{"formula": "reaction SiH3CH3* → CH3* + SiH3* on Ru/Si-terminated CsCl-type RuSi(110) precovered with 7.2 Cl per nm²", "case": "A = 0.97 nm²", "xc": "harmonic transition-state theory on r2SCAN+rVV10//rev-vdW-DF2", "remark": "the same calculation in rev-vdW-DF2 missed its lab check on clean surfaces' barriers; the layer rearranges into a higher form than its reference, and a lower one may exist; the barrier may be too high, as the path starts above the reactants' lowest state; the surface itself rearranges", "log10 of the forward rate constant in s⁻¹ (200 °C)": -4.2, "log10 of the forward rate constant in s⁻¹ (300 °C)": -1.3, "log10 of the forward rate constant in s⁻¹ (400 °C)": 0.8}
{"formula": "clean (110) surface of molybdenum", "case": "O atom (bonded to C and Hf) of intact adsorbed Hf(OiPr)4, coverage 0.65 × 10¹⁴ cm⁻²", "xc": "PBEsol ΔSCF on r2SCAN+rVV10 geometries", "remark": "not checked against measurements; a charge-transfer final state, so the main line may lie higher", "core-level O 1s binding-energy shift (relative to O bonded to C and Hf in gaseous Hf(OiPr)4, after adding the adsorbate-free surface's work function) [eV]": -0.31}
{"formula": "Ga-on-Hf substitutional defect near the amorphous HfO₂/amorphous InGaZn₄O₇ heterointerface", "case": "distance to interface 2 = 0.4 Å, in a-HfO₂, O coordination number 7", "xc": "TASK", "remark": "one site in one model; shallow levels aren't counted", "stable charge with the Fermi level at the VBM of amorphous InGaZn4O7 [e]": 1, "stable charge with the Fermi level at the CBM of amorphous InGaZn4O7 [e]": -1}
{"formula": "SiO₂(101) (α-cristobalite, 4.9 single silanols/nm²)", "case": "band of the C-H stretch of CH bonded to two C and Mg (5 modes per cell) at the reacting site after the step O-SiMe3* + MgCp2 → O-Mg(C5H5)* + Si(C5H5)Me3 (earlier: SiMe3(NMe2) binds at O-H and loses NMe2 as HNMe2), simulation cell of 1.6 nm²", "xc": "rev-vdW-DF2", "remark": "the product may have lower forms", "mean length of the stretching bonds [Å]": 1.090}